Simulation summary

According to r2SCAN, Gd3Ta12SbO36 (Cm) (remark: the magnetic order is undecided) has a largest atomic moment of 6.89 μB, a magnetisation of 0.12 T and a lead of parallel spins over the best other order of 0.0 meV per magnetic atom.

According to r2SCAN+rVV10, Y3ReC3 (0 1 0) (Cmcm) has a surface energy of 1.48 J/m2.

At the r2SCAN+rVV10 level, Sr3Ag2Au3 (Cmcm) shows a density of 8.63 g/cm³, an energy above competing phases of 20 meV/atom, a cohesive energy of 3.54 eV/atom and a states at Fermi level of 0.28 per eV per atom.

At the r2SCAN level, NaTa3N5 (Cmcm) shows a density of 9.98 g/cm³, an energy above competing phases of 40 meV/atom, a cohesive energy of 6.58 eV/atom and a states at Fermi level of 0.26 per eV per atom.

According to r2SCAN, cubic Y2O3 (Ia-3) has a density of 5.02 g/cm³, an energy above competing phases of -550 meV/atom and a cohesive energy of 7.22 eV/atom. When Y2O3 (Ia-3) is measured, the density is 5.03 g/cm³ (bcc) and the cohesive energy is 7.257 eV per atom (heats of formation).

At the r2SCAN+rVV10 level, InTe2 (P-3m1) shows an exfoliation energy of 30.0 meV/Å² and an exfoliation energy without the dispersion term of 16.4 meV/Å².

At the an optimally tuned hybrid with spin-orbit coupling level, Ga2MoO6 (P42/mnm) shows a calculated band gap of 2.19 eV.

At the derived from a search for surface states (r2SCAN+rVV10) level, α-Dy2S3 (remark: may differ on a face or cut of like energy; 4f levels left out) shows a share of the crystal's semilocal gap that the face keeps of 98 %.

According to r2SCAN0, Ca7Mg24NiO32 (Fmmm) (remark: the magnetic order is undecided) has a magnetic moment of 0.03 μB/atom.

At the r2SCAN level, a neutral O vacancy in CaMnO3 (R-3) shows a change of the net moment by a vacancy of 0.00 μB.

At the r2SCAN level, the (102) surface of Ag2HgSiTe4 (I-42m) (remark: on (102), C next to Si, H to Si and Te) shows a barrier to splitting gaseous CH4 in r2SCAN of 1.516 eV, a barrier to splitting adsorbed CH4 in r2SCAN of 1.60 eV and a transition-state energy for splitting CH4 in r2SCAN of 1.52 eV.

According to r2SCAN, a neutral O-site vacancy (V_O) in BaCrReO6 (P312) has a change of the net moment by a vacancy of 0.00 μB.